When BaLaCoRuO6 (space group P21) (double counting: following, kelvin: 600) is calculated with PBEsol+DMFT at 600 K, paramagnetic, the Eg (DMFT, paramagnetic) is 1.2 eV, the largest screened local moment along one axis from paramagnetic DMFT is 2.78 μB and the largest instantaneous local magnetic moment along one axis from DMFT is 2.82 μB.
We ran r2SCAN on NiNb3S6 (space group P6322) and found that its heat of formation is -1.19 eV per atom.